Calculated properties

Calculations on the 180° (010) wall between ferroelectric domains of Pca21 orthorhombic HfO2 (tetragonal pattern unchanged across the wall, polar layers staggered by half a cell, nonpolar axes a and b strained by -3% and 0%, respectively) with LDA on r2SCAN+rVV10 geometries (remark: not checked against measurements) yield a DW energy of 362.4 mJ/m² and an areal energy barrier for the whole domain wall to move by one step, oxygen not leaving its cation tetrahedron of 77.0 mJ/m².